Computed values

According to r2SCAN meta-GGA, an isolated sheet of WS2 has an electron affinity of 4.03 eV.

At the r2SCAN meta-GGA level, an isolated sheet of InGaSSe (ε_biax = +1% in plane) shows an electron affinity of 4.27 eV.

At the LAK level, an isolated sheet of SnS2 shows an electron affinity of 5.05 eV.

According to DFT (PBE), an isolated sheet of SnGeSe2 (ε_biax = +4.8% in plane) (remark: doubtful) has an electron affinity of 3.82 eV.

At the DFT (PBE) level, an isolated sheet of SnBrI (remark: doubtful) shows an electron affinity of 4.22 eV.

At the MS2 level, an isolated sheet of WTe2 shows an electron affinity of 3.61 eV.

At the HSE06@PBE level, a sheet of Hf2PtS5Se (remark: doubtful) shows an electron affinity of 4.62 eV.

According to HSE06@PBE, an isolated sheet of Sb2Te3 has an electron affinity of 3.85 eV.

At the HSE06@PBE level, a sheet of Bi5SbSeTe8 (+2% biaxial strain in its plane) shows an electron affinity of 4.66 eV.

According to r2SCAN meta-GGA, an isolated sheet of W2S3Se (uniaxially strained by +3% along a shortest lattice vector, transverse dimensions unchanged) (remark: doubtful) has an electron affinity of 3.70 eV.

At the r2SCAN meta-GGA level, an isolated sheet of PtSe2 (ε_biax = +3% in plane) shows an electron affinity of 4.54 eV.

According to DFT (PBEsol), an isolated sheet of GaGe2SbS5 (lattice fixed to that of ScGe2SbS5) (remark: doubtful) has an electron affinity of 5.16 eV.

At the DFT-LDA level, an isolated sheet of BiSbSe3 shows an electron affinity of 5.23 eV.

According to rSCAN, a sheet of InSe has an electron affinity of 3.63 eV.

At the DFT (PBEsol) level, an isolated sheet of Mo2S3Te (ε_biax = -1.5% in plane) shows an electron affinity of 3.91 eV.

According to r2SCAN meta-GGA, an isolated sheet of TeI (ε_biax = -1.5% in plane) has an electron affinity of 4.50 eV.

According to DFT (PBEsol), an isolated sheet of PtZrTiS6 has an electron affinity of 5.29 eV.

At the HSE06@PBE level, an isolated sheet of CaSnO2 (ε_biax = +0.8% in plane) shows an electron affinity of 1.84 eV.

According to HSE06 hybrid DFT, an isolated sheet of ZnWO4 (ε_biax = +2% in plane) has an electron affinity of 3.84 eV.

According to RPBE, an isolated sheet of RuMnCl6 (remark: doubtful) has an electron affinity of 5.72 eV.

At the r2SCAN meta-GGA level, an isolated sheet of MgAl2H8 (ε_biax = +1.5% in plane) shows an electron affinity of 2.93 eV.

According to HSE06 hybrid DFT, an isolated sheet of GeBi2Se4 (remark: doubtful) has an electron affinity of 5.65 eV.

At the DFT (PBEsol) level, an isolated sheet of MoTe2 shows an electron affinity of 3.73 eV.

According to r2SCAN meta-GGA, a sheet of MgCdCl4 has an electron affinity of 3.50 eV.

At the WC level, a sheet of Ge2SSe (+1% biaxial strain in its plane) shows an electron affinity of 3.49 eV.

At the DFT (PBEsol) level, an isolated sheet of Bi2Te3 shows an electron affinity of 4.46 eV.

At the r2SCAN meta-GGA level, a sheet of GeSe shows an electron affinity of 3.36 eV.

At the r2SCAN meta-GGA level, an isolated sheet of MnPS3 (ε_biax = +1.5% in plane) shows an electron affinity of 4.86 eV.

At the LAK level, an isolated sheet of MoSe2 shows an electron affinity of 4.08 eV.

According to HSEsol, a sheet of ZrSSe (on the lattice of PtSSe) (remark: doubtful) has an electron affinity of 5.10 eV.

According to DFT (PBE), an isolated sheet of BiInSe3 (+2.4% in-plane uniaxial strain perpendicular to the shortest lattice vector) has an electron affinity of 5.04 eV.

According to r2SCAN meta-GGA, an isolated sheet of BiAsSeTe2 (remark: doubtful) has an electron affinity of 4.48 eV.